Computed values

hydroxylated m-HfO2(-111) with terminal and bridging OH coverages of 2.3 and 2.3 nm⁻², surface O atom (bonded to 2 Hf, and to Hf of the adsorbate; 0.6 Å below the adsorbate-free surface's top heavy atom) beside the adsorbed product of the step O-H* + HfCl4 → O-HfCl3* + HCl, 0.76 nm⁻² coverage / r²SCAN+rVV10 (remark: the product may have lower forms) / smallest bond length d(O–Hf): 2.11 Å / maximum bond distance r_max(O–Hf): 2.27 Å / substrate–adsorbate bond distance d(O–Hf): 2.00 Å
α-cristobalite SiO2(101) with 4.9 Q³ silanols/nm², O atom (in Cl3H2Hf2O3; bonded to 2 Hf) of the adsorbed product of the step Hf-O-H* + HfCl4 → Hf-O-HfCl3* + HCl (earlier: HfCl4 binds at O-H and loses Cl as HCl, then H2O replaces the grafted group's Cl with OH, releasing HCl (three times)), 0.61 nm⁻² coverage / r²SCAN+rVV10 (remark: the product may have lower forms) / smallest bond length d(O–Hf): 1.94 Å / maximum bond distance r_max(O–Hf): 1.96 Å / Δz above the uppermost heavy atom of the adsorbate-free surface: 1.7 Å